| Compound | Space group | Case | Theory | Result |
|---|---|---|---|---|
| Sn4SiGe3 | Pmm2 | +2.25% shear strain between [001] and [100] | PET-MAD-S 1.6 (machine-learned potential) | strain energy 1.297 meV/atom; tangential stress 0.706 GPa |
| tetragonal Cd1 S1 Te2 Zn2 | I-4m2 | -3% uniaxial strain along [001] | Stillinger-Weber (force field) | strain energy 3.601 meV/atom; applied uniaxial stress (σ > 0 for tension) -1.399 GPa |